monoclinic InGa2Al5P8 [Pm, no. 6], Zn_Al (site 3 of 5), substitution level 1/10
functional: WC
remark: doubtful: it includes the strain energy of another functional's geometry
substitutional energy: 1.7 eV